Calculated properties

- diamond cubic Si, Fe_{i}-Ge_{Si} complex, charge +1, spin 3/2, about Cs symmetry, nucleus: Si with 4 Si at 2.36 to 2.42 Å and 1 Fe at 2.71 Å, 2.71 Å from the atom with the most spin, mean of 2 alike: DD-PBE0 on HSE06 geometries (remark: the isotropic part lacks core polarization) isotropic ²⁹Si hyperfine parameter A_iso -5.85 MHz, axial spin-dipolar term b of the ²⁹Si A-tensor (A∥ = a_iso + 2b) -1.22 MHz